amorphous InGaZnO4 of low density (4.75 g/cm³), O atom (neighbours Ga at 1.84 Å (which has 3 O), In at 2.12 Å (5 O), In at 2.13 Å (6 O); 2.94 Å from the defect) at an O vacancy (charge 0; the missing O was bonded to 2 Ga and 1 Zn; nearest metals Zn at 1.3 Å, Ga at 1.6 Å, Ga at 1.7 Å, Ga at 3.5 Å and In at 3.8 Å) | LAK with a full core hole on r2SCAN geometries (remark: such values missed their lab check; a learned potential made the glass) | oxygen K-edge absorption threshold shift ΔE relative to the same atom in the absence of the defect -0.38 eV | shift in the center of gravity of the O K-edge absorption relative to the same atom without the defect 0.15 eV